Calculated properties

Q: What does r²SCAN on r²SCAN+rVV10 geometries give for a Si atom (bonded to 4 Cl) of intact adsorbed SiCl4 on amorphous HfO<sub>2</sub> surface at a coverage of 6.7 F atoms per nm² (at a coverage of 0.84/nm²) (remark: one small patch, and a learned potential made the glass; the surface is metastable, as it has a lower form; at best metastable, as a reacted form is lower)?
A: The Bader atomic charge q(Si) in the electronic ground state is 2.90 e, the Si Bader charge (core-hole state, incl. hole charge) is 2.34 e and the adsorbate's uptake of Bader electrons in response to core ionisation (overstates the charge transfer) is 0.09.

Q: What does DFT-r2SCAN give for a complex of a fluorine dopant on a carbon site and an arsenic dopant on a silicon site (FC–AsSi) in 4H-SiC (4H polytype, charge state 0, Si site: 4 C neighbours at 1.89–1.90 Å, C site: 4 Si neighbours at 1.89 Å)?
A: The atoms-in-molecules (AIM) charge of one silicon atom 2.2 Å from the defect's center is 2.29 e, the atoms-in-molecules (AIM) charge of one carbon atom 2.4 Å from the defect's center is -2.30 e, the atoms-in-molecules (AIM) charge of one silicon atom 2.4 Å from the defect's center is 2.85 e, the atoms-in-molecules (AIM) charge of one silicon atom 2.5 Å from the defect's center is 1.87 e, the atoms-in-molecules (AIM) charge of one carbon atom 2.7 Å from the defect's center is -2.31 e and the atoms-in-molecules (AIM) charge of one carbon atom 2.8 Å from the defect's center is -2.64 e.

Q: What does r²SCAN on r²SCAN+rVV10 geometries give for a Si atom (in H7NSi3; bonded to 3 H and N) of reacted trisilylamine (split into H7NSi3 (on N) and 2 × H (on Al)) on clean AlN(10-10) surface (at a coverage of 1.08/nm²) (remark: other products may be lower)?
A: The Bader atomic charge q(Si) in the electronic ground state is 2.73 e, the Si Bader charge (core-hole state, incl. hole charge) is 2.09 e and the adsorbate's uptake of Bader electrons in response to core ionisation (overstates the charge transfer) is 0.19.

Q: What does r²SCAN on r²SCAN+rVV10 geometries give for a Si atom (in C6H17N2Si; bonded to 2 C and 2 N, and to N of the surface) of reacted SiMe2(NMe2)2 (split into C6H17N2Si (on N and Si) and H (on N)) on bare β-Si<sub>3</sub>N<sub>4</sub> (0001) surface (at a coverage of 0.67/nm²) (remark: the surface is metastable, as it has a lower form; other products may be lower)?
A: The Bader atomic charge q(Si) in the electronic ground state is 2.77 e, the Si Bader charge (core-hole state, incl. hole charge) is 1.84 e and the adsorbate's uptake of Bader electrons in response to core ionisation (overstates the charge transfer) is 0.48.

Task: estimate the r²SCAN on r²SCAN+rVV10 geometries result for a surface Si atom (bonded to 3 Co and 3 Si, and to Ta of the adsorbate; level with the adsorbate-free surface's top heavy atom) beside intact adsorbed TaF5 on adsorbate-free CoSi<sub>2</sub>(111) cut to expose an intact Si-Co-Si sandwich layer (at a coverage of 0.91/nm²) (remark: partly dissociated, with a bond stretched by over 18%).
Answer: Bader atomic charge q(Si) in the electronic ground state 0.49 e and Si Bader charge (core-hole state, incl. hole charge) -0.40 e

Q: What does DFT-r2SCAN give for Si migration by the vacancy mechanism in Au in Fm-3m (on Au's site, paired with a vacancy of Au)?
A: The Bader charge of Si in the lowest-energy configuration is 1.02 e, the local magnetic moment on Si in the most stable configuration is 0 μ_B, the relaxation volume Ω<sub>rel</sub> of the lowest-energy state is -4.4 Å3 and the minimum Si-Au distance in the ground state is 2.48 angstrom.

Task: estimate the DFT-r2SCAN result for a complex of antisite silicon on the hafnium sublattice and a nitrogen dopant on an oxygen site (SiHf–NO) in HfSiO<sub>4</sub> in I4<sub>1</sub>/amd, tetragonal (charge +1, atom: Si with 5 O at 1.82 to 1.93 Å, 1 N at 1.86 Å and 1 Si at 2.63 Å, part of the defect).
Answer: ground-state q<sub>Bader</sub>(Si) 3.19 e and defect-induced change in the Bader charge on silicon 0.00 e

Task: estimate the r²SCAN on r²SCAN+rVV10 geometries result for a Si atom (bonded to 4 Cl, and to Ta of the surface) of intact adsorbed SiCl4 on distorted, bare (100) slab of cubic TaN (at a coverage of 0.65/nm²) (remark: the thin slab distorts; the surface is metastable, as it has a lower form; partly dissociated, with a bond stretched by over 18%; at best metastable, as a reacted form is lower).
Answer: Bader atomic charge q(Si) in the electronic ground state 1.51 e, Si Bader charge (core-hole state, incl. hole charge) 0.88 e and adsorbate's uptake of Bader electrons in response to core ionisation (overstates the charge transfer) 1.01

Task: estimate the r²SCAN on r²SCAN+rVV10 geometries result for a Si atom (bonded to 2 H and 2 I) of intact adsorbed SiH2I2 on bare Co(0001) (coverage 1.19 per nm²) (remark: at best metastable, as a reacted form is lower).
Answer: Bader atomic charge q(Si) in the electronic ground state 1.99 e, Si Bader charge (core-hole state, incl. hole charge) 0.71 e and adsorbate's uptake of Bader electrons in response to core ionisation (overstates the charge transfer) 1.10